{"compound": "monoclinic CoF6Fr2Li", "space_group": "#12", "method": "DFT-HSE06", "largest absolute integrated magnetization in any Co atomic sphere [Bohr magnetons]": 3.19, "largest absolute integrated magnetization in any F atomic sphere [Bohr magnetons]": 0.14}
{"compound": "monoclinic CoNd2O6Pt", "space_group": "#14", "method": "DFT-HSE06", "remark": "4f moments left out", "largest absolute integrated magnetization in any Co atomic sphere [Bohr magnetons]": 2.57}
{"compound": "monoclinic ClF8Pa2", "space_group": "#12", "method": "DFT-HSE06", "largest absolute integrated magnetization in any Pa atomic sphere [Bohr magnetons]": 0.38}
{"compound": "monoclinic NaO8V4", "space_group": "#8", "method": "DFT-HSE06", "largest absolute integrated magnetization in any V atomic sphere [Bohr magnetons]": 1.45}